{"formula": "IrPbNaH₆", "sg": "F4̄3m", "case": "Ni atom occupying an Ir lattice site, 1 out of 4", "xc": "LDA", "remark": "doubtful", "total spin magnetic moment of the cell [Bohr magnetons]": 0.407, "maximum local spin moment [Bohr magnetons]": 0.119}
{"formula": "Ag₂Pt", "sg": "P3̄m1", "case": "(101̄1)-oriented surface, t_film = 9.2 Å", "xc": "HISS", "computed band gap [eV]": 0.00}
{"formula": "SnIn₂ZnSb₄", "sg": "I4̄2m", "case": "(100)-oriented surface, t_film = 12.8 Å", "xc": "LDA", "remark": "doubtful: it includes the strain energy of another functional's geometry", "surface energy σ [J/m²]": 0.81}
{"formula": "InAgS₂", "sg": "Pmn2₁", "case": "(100)-oriented surface, t_film = 8.2 Å", "xc": "GGA-PBEsol", "E_vac − E_VBM [eV]": 5.80}
{"formula": "Mo₂N₃", "sg": "Cm", "case": "neutral Mo vacancy (site 1 of 3), N-rich case, periodic cell with 30 atoms", "xc": "GGA-PBEsol", "E_f [eV]": 5.58}
{"formula": "In₃Pt₂Sr", "sg": "Cmcm", "case": "(110)-oriented surface, t_film = 6.7 Å", "xc": "HSE", "remark": "doubtful: it includes the strain energy of another functional's geometry", "surface energy σ [J/m²]": 0.71}
{"formula": "NiNaO₂", "sg": "Pmmn", "case": "(010)-oriented surface, t_film = 11.3 Å", "xc": "LDA", "WF [eV]": 4.26}
{"formula": "Zn₂AuLaGe", "sg": "I4mm", "xc": "AM05", "remark": "doubtful: it includes the strain energy of another functional's geometry", "ΔEf [eV atom⁻¹]": -0.53}
{"formula": "FeMn₂Ge", "sg": "F4̄3m", "case": "(110)-oriented surface, t_film = 4.0 Å", "xc": "WC", "computed band gap [eV]": 0.00}
{"formula": "CaPdGe", "sg": "P21/c", "case": "(010) surface, 11.4 Å film", "xc": "LDA", "WF [eV]": 3.37}
{"formula": "Ti₅Zr₂N₇", "sg": "I4/mmm", "case": "W atom occupying a Ti lattice site (site 3 of 3), doped with 10% tungsten", "xc": "r²SCAN", "mean density of states in a window of roughly ±0.4 eV centred on EF [states/eV per atom]": 0.395}
{"formula": "In₄Rh₂Sc₃", "sg": "P6̄", "case": "Cd atom occupying an In lattice site (12-fold site), 1 out of 12", "xc": "GGA-PBEsol", "ΔE_sub [eV]": 0.57}
{"formula": "SnAsSe₃", "sg": "P6₃mc", "xc": "rev-vdW-DF2", "ΔEf [eV atom⁻¹]": -0.23}
{"formula": "AuLaO", "sg": "P4/nmm", "case": "(101)-oriented surface, t_film = 3.5 Å", "xc": "r²SCAN", "computed smallest valence-to-conduction band gap at the same k-point [eV]": 1.965}
{"formula": "cubic SnNb₃", "case": "Cu atom occupying a Nb lattice site, 1 out of 24", "xc": "MACE-MPA-0 (machine-learned potential)", "ΔE_sub [eV]": 1.14}
{"formula": "Co₄WNb", "sg": "P3̄m1", "case": "neutral W-on-Nb antisite defect, 36-atom host supercell", "xc": "r2SCAN+rVV10", "mean density of states in a window of roughly ±0.4 eV centred on EF [states/eV per atom]": 1.405}